DFT results

compound & symmetry & system & functional & remark & result \\
\hline
W$_3$VSe$_8$ (tungsten vanadium selenide) & P$\bar{6}$m2, no. 187 & I incorporated on the Se sublattice (site 3 of 4), 1-in-24 replacement & rev-vdW-DF2 & - & DOS within ~0.4 eV of E$_F$ 0.245 states/eV per atom; spin polarization near E$_F$ -13.60 %; total spin magnetic moment of the cell 1.919 μ_B; largest atomic spin magnetic moment 0.623 μ_B \\
PtPdS$_4$ (platinum palladium sulfide) & C2/m, no. 12 & - & HSE06+D3(BJ) & - & DOS within ~0.4 eV of E$_F$ 0.130 states/eV per atom \\
VTi$_3$C$_2$P$_2$ & P3m1, no. 156 & neutral vanadium-on-Ti antisite (site 3 of 3), 32-atom supercell & LDA & - & DOS within ~0.4 eV of E$_F$ 0.466 states/eV per atom \\
PdCuSn4 & Fmmm & neutral Sn-on-Pd antisite, 24-atom cell & r²SCAN+SOC & doubtful & DOS within ~0.4 eV of E$_F$ 0.396 states/eV per atom \\
Cu2Al3 & P-3m1 & Li substituting for Al (6-fold site), 1 in 18 & PBEsol & - & DOS within ~0.4 eV of E$_F$ 0.248 states/eV per atom \\
intermetallic Mg$_2$YAg & Cmcm, no. 63 & Sc incorporated on the Y sublattice, 1-in-8 replacement & PBEsol & - & DOS within ~0.4 eV of E$_F$ 0.654 states/eV per atom \\
intermetallic Pt$_2$In$_3$ & P$\bar{3}$m1, no. 164 & Mn incorporated on the Pt sublattice, 1-in-12 replacement & PBEsol & - & DOS within ~0.4 eV of E$_F$ 0.322 states/eV per atom; spin polarization near E$_F$ -19.25 %; total spin magnetic moment of the cell 3.138 μ_B; largest atomic spin magnetic moment 3.286 μ_B \\
Ta$_2$Nb$_3$VC$_3$ (tantalum niobium vanadium carbide) & P3m1, no. 156 & Cr incorporated on the vanadium sublattice, 1-in-4 replacement & r2SCAN & - & DOS within ~0.4 eV of E$_F$ 0.393 states/eV per atom \\
InCu$_3$O$_2$ (indium copper oxide) & Ibam, no. 72 & - & OFR2 & - & DOS within ~0.4 eV of E$_F$ 0.139 states/eV per atom \\
intermetallic Y$_2$RhNi$_3$Ga$_4$ & C222, no. 21 & Hg incorporated on the Ga sublattice (site 1 of 3), 1-in-12 replacement & HSE06 & - & DOS within ~0.4 eV of E$_F$ 0.465 states/eV per atom \\
intermetallic Pd$_{12}$In$_3$Sn & P4/mmm, no. 123 & neutral Pd vacancy defect (site 5 of 5), 32-atom supercell & PBEsol & - & DOS within ~0.4 eV of E$_F$ 0.689 states/eV per atom \\
YZnNiGe$_2$ (yttrium zinc nickel germanide) & I$\bar{4}$m2, no. 119 & Zr incorporated on the Y sublattice, 1-in-5 replacement & HSE06 & - & DOS within ~0.4 eV of E$_F$ 0.182 states/eV per atom \\
Ni$_4$Y$_2$GeSb$_3$ & P$\bar{4}$m2, no. 115 & Sn incorporated on the Sb sublattice (4-fold site), 1-in-12 replacement & r2SCAN & - & DOS within ~0.4 eV of E$_F$ 0.460 states/eV per atom \\
WP2 & C2/m & Al substituting for W, 1 in 12 & rev-vdW-DF2 & - & DOS within ~0.4 eV of E$_F$ 0.323 states/eV per atom \\
W2V2S7Se & P1 & - & LDA & - & DOS within ~0.4 eV of E$_F$ 0.408 states/eV per atom; spin polarization near E$_F$ -8.48 %; largest atomic spin magnetic moment 0.514 μ_B \\
Ti3FeS6 & P-31c & - & PBEsol & - & DOS within ~0.4 eV of E$_F$ 0.671 states/eV per atom; spin polarization near E$_F$ 7.95 %; largest atomic spin magnetic moment 1.377 μ_B \\
ZrRuP (zirconium ruthenium phosphide) & P31m, no. 157 & - & optB88-vdW & doubtful: the average over energy may be far from the value at the Fermi level itself, and can even change the other way & DOS within ~0.4 eV of E$_F$ 0.522 states/eV per atom \\
Ni2In-type CoMnGe & - & Pb incorporated on the Mn sublattice, 1-in-12 replacement & HISS & - & DOS within ~0.4 eV of E$_F$ 0.293 states/eV per atom; spin polarization near E$_F$ -6.62 %; total spin magnetic moment of the cell 56.81 μ_B; largest atomic spin magnetic moment 4.273 μ_B \\
intermetallic TiCuAl$_6$ & Cmmm, no. 65 & neutral Ti vacancy defect, 32-atom supercell & HSE06 & - & DOS within ~0.4 eV of E$_F$ 0.308 states/eV per atom \\
intermetallic NbRu$_2$Al & Fm$\bar{3}$m, no. 225 & Ga incorporated on the Ru sublattice, 1-in-16 replacement & HSE06 & - & DOS within ~0.4 eV of E$_F$ 0.276 states/eV per atom \\
intermetallic PtAgCu$_3$ & I4mm, no. 107 & - & r²SCAN+D3(BJ) & - & DOS within ~0.4 eV of E$_F$ 0.327 states/eV per atom \\
La$_4$Ni$_3$Sb$_8$ (lanthanum nickel antimonide) & P$\bar{4}$m2, no. 115 & - & HSE06 & - & DOS within ~0.4 eV of E$_F$ 0.448 states/eV per atom \\
Sr$_2$CaLaTe$_4$ (strontium calcium lanthanum telluride) & P2/m, no. 10 & - & PBEsol+D3(BJ) & - & DOS within ~0.4 eV of E$_F$ 0.365 states/eV per atom \\
YSc2Zn & P4mm & neutral Zn vacancy, 32-atom cell & r2SCAN & - & DOS within ~0.4 eV of E$_F$ 1.341 states/eV per atom \\